CrSeI in Pmmn (start: r²SCAN) was studied in spin-polarised G₀W₀@r²SCAN, where its margin from the conduction edge up to the lowest empty d level by G0W0 from r2SCAN equals 0.00 eV.